* Li₃RbS₂ in C2/m, #12, +2.25% biaxial strain in (100), no Poisson relaxation: HSE06 mean nearest-neighbour (NN) spacing 2.535 Å, min. Li–1NN distance 2.305 Å, maximum first-shell Li–neighbour separation r_max 2.838 Å
* Cu₈V in I4/mmm, #139, under uniaxial strain of +4.5% in the [001] direction, other dimensions fixed: PBEsol (remark: not the ground state) mean nearest-neighbour (NN) spacing 2.521 Å, min. Cu–1NN distance 2.507 Å, maximum first-shell Cu–neighbour separation r_max 2.621 Å
* ZrRuSi in P-62m, +2.4% shear strain between [1-100] and [0001]: r²SCAN mean nearest-neighbour (NN) spacing 2.565 Å, min. Zr–1NN distance 2.701 Å, maximum first-shell Zr–neighbour separation r_max 3.080 Å
* Ag₂BaPSbSr in Imm2, #44, at the lattice parameters of BaSrAg₂AsSb: r²SCAN mean nearest-neighbour (NN) spacing 2.945 Å, average P-site bond length (3 nearest neighbors) 2.720 Å
* AgRu in P4/mmm, #123, at the lattice parameters of AgCu: PBEsol mean nearest-neighbour (NN) spacing 2.677 Å, average Ru-site bond length (12 nearest neighbors) 2.712 Å
* CmCl₃ in P6₃/m, #176, [112̄0], [11̄00] shear strain component = +3.6%: PBEsol mean nearest-neighbour (NN) spacing 2.822 Å, minimum first-shell distance around Cm 2.814 Å, maximum distance from Cm to its first-shell neighbors 2.935 Å
* CuPdSn₄ in P4/mmm, #123, under uniaxial strain of +1.5% in the [001] direction, other dimensions fixed: r²SCAN mean nearest-neighbour (NN) spacing 2.802 Å, min. Pd–1NN distance 2.817 Å, maximum first-shell Pd–neighbour separation r_max 2.817 Å
* Al₇Nb₂Ni₂Ta in Cm, #8, +2% biaxial strain in (100), no Poisson relaxation: r²SCAN mean nearest-neighbour (NN) spacing 2.663 Å, min. Al–1NN distance 2.596 Å, maximum first-shell Al–neighbour separation r_max 3.060 Å
* CoTa₄W₅ in P4/mmm, #123, at the lattice parameters of Nb₅Ta₄Co: PBEsol mean nearest-neighbour (NN) spacing 2.776 Å, W-site bond distance averaged over the first neighbor shell 2.797 Å
* CdHgS₄Zn₂ in I4̄2m, #121, under uniaxial strain of +2% in the [001] direction, other dimensions fixed: HSE06 mean nearest-neighbour (NN) spacing 2.428 Å, min. S–1NN distance 2.385 Å, maximum first-shell S–neighbour separation r_max 2.567 Å
* Ge₂PbSi₅ in Pmm2, #25, under uniaxial strain of +2.4% in the [001] direction, other dimensions fixed: r²SCAN mean nearest-neighbour (NN) spacing 2.447 Å, maximum first-shell Pb–neighbour separation r_max 2.631 Å
* Pd2SnS6 in C2/m, on the lattice of Pd2GeS6: r2SCAN+D3(BJ) mean nearest-neighbour (NN) spacing 2.384 Å, average Sn-site bond length (6 nearest neighbors) 2.517 Å
* WMo2ReS8, sheet, +2% uniaxial strain along a shortest lattice vector, other dimensions held: r²SCAN mean nearest-neighbour (NN) spacing 2.395 Å, thickness excluding van der Waals radii 3.064 Å, min. S–1NN distance 2.380 Å, maximum first-shell S–neighbour separation r_max 2.428 Å
* MgGa2Se4 in P-42m, on the lattice of MgIn2Se4: HSE06 mean nearest-neighbour (NN) spacing 2.520 Å, average Ga-site bond length (4 nearest neighbors) 2.499 Å
* Al₅CuSe₈ in F4̄3m, #216, at the lattice parameters of CuCr₅Se₈: PBEsol mean nearest-neighbour (NN) spacing 2.390 Å, Al-site bond distance averaged over the first neighbor shell 2.499 Å
* Fe2NiZnC in P4/mmm, spins 120° spiral: PBEsol mean nearest-neighbour (NN) spacing 2.013 Å